Computed values

At the PW6B95-D3(BJ)//ωB97X-D3(BJ) level, the formation of Pt(SiH2Cl)(CH3)2Cl(CO) from Pt(CH3)2(CO) and SiH2Cl2 by gas-phase oxidative addition (remark: the same calculation in ωB97M-V missed its lab check on activation energies) shows an activation enthalpy ΔH‡ at 298 K for the singlet pathway from isolated reactants of -22.4 kJ/mol. At the PBE0-D3(BJ)//ωB97X-D3(BJ) level, Ti(OH)I3 + H2O → Ti(OH)2I2 + HI (gas-phase protonolysis) (remark: the same calculation in ωB97M-V missed its lab check on activation energies; a structure keeps a stray imaginary mode) shows an activation enthalpy ΔH‡ at 298 K for the singlet pathway from isolated reactants of 25.7 kJ/mol. According to r2SCAN-D4//ωB97X-D3(BJ), the gas-phase abstraction Sc(acac)3 + H → Sc(CH3C(O)CHC(CH2)O)(acac)2 + H2 (acac: acetylacetonate) (remark: the same calculation in ωB97M-V missed its lab check on activation energies) has an enthalpy of activation at 298 K (doublet pathway, from separated reactants) of -3.3 kJ/mol. According to ωB97M-V//ωB97X-D3(BJ), SiH2IOCH3 + CH3OH → SiH2(OCH3)2 + HI (gas-phase protonolysis) (remark: this method missed its lab check on activation energies) has an activation enthalpy ΔH‡ at 298 K for the singlet pathway from isolated reactants of 34.2 kJ/mol. At the PBE0-D3(BJ)//ωB97X-D3(BJ) level, the gas-phase protolysis Ru(acac)3 + HCl → Ru(acac)2Cl + Hacac (Hacac: acetylacetone (enol), acac: acetylacetonate) (remark: the same calculation in ωB97M-V missed its lab check on activation energies) shows an enthalpy of activation at 298 K (doublet pathway, from separated reactants) of 74.2 kJ/mol. According to PW6B95-D3(BJ)//ωB97X-D3(BJ), the protonolysis reaction RhCl3 + (CH3)2NNH2 → Rh(CH3N(CH3)NH)Cl2 + HCl in the gas phase (remark: the same calculation in ωB97M-V missed its lab check on activation energies; the saddle lies below the separated products; a ground state's spin is unsure) has an activation enthalpy ΔH‡ at 298 K for the singlet pathway from isolated reactants of -139.3 kJ/mol. According to ωB97M-V//ωB97X-D3(BJ), the gas-phase ligand exchange SiH2I2 + SiCl(CH3)3 → SiH2ClI + SiI(CH3)3 (remark: not checked against measurements) has an activation enthalpy ΔH‡ at 298 K for the singlet pathway from isolated reactants of 161.7 kJ/mol. At the ωB97M-V//ωB97X-D3(BJ) level, the gas-phase reaction Hf(MeCp)2(CH3)2 + SiF(OH)(OSiH3)2 → Hf(OSiF(OSiH3)2)(MeCp)2(CH3) + CH4 (second reactant: a molecular model of a silanol beside a fluoride; surface modeled: silica) (remark: not checked against measurements) shows an activation enthalpy ΔH‡ at 298 K for the singlet pathway from isolated reactants of 1.1 kJ/mol. According to ωB97M-V//ωB97X-D3(BJ), the gas-phase reaction between ZrF4 and GeH3 yielding ZrF3 and GeH3F by abstraction (remark: this method missed its lab check on activation energies; the saddle lies below the separated products) has an enthalpy of activation at 298 K (doublet pathway, from separated reactants) of 82.8 kJ/mol. According to CCSD(T)//ωB97X-D3(BJ), the formation of PtH(CH3)2Br(CO)2 from Pt(CH3)2(CO)2 and HBr by gas-phase oxidative addition (remark: the same calculation in ωB97M-V missed its lab check on activation energies; its basis overbinds saddles with such heavy atoms, so the barrier is probably too low) has an activation enthalpy ΔH‡ at 298 K for the singlet pathway from isolated reactants of 101.0 kJ/mol. At the r2SCAN-D4//ωB97X-D3(BJ) level, the gas-phase protolysis Pt(CH3O)(MeCp)(CH3)2 + CH3OH → Pt(CH3O)2(MeCp)(CH3) + CH4 (remark: the same calculation in ωB97M-V missed its lab check on activation energies; part of the path wasn't followed, so the barrier may be higher) shows an activation enthalpy ΔH‡ at 298 K for the singlet pathway from isolated reactants of 128.7 kJ/mol. According to PW6B95-D3(BJ)//ωB97X-D3(BJ), the gas-phase silylation Ti(CH3)Cl3 + SiH2Cl2 → Ti(SiHCl2)(CH3)Cl2 + HCl (remark: not checked against measurements) has an activation enthalpy ΔH‡ at 298 K for the singlet pathway from isolated reactants of 178.9 kJ/mol.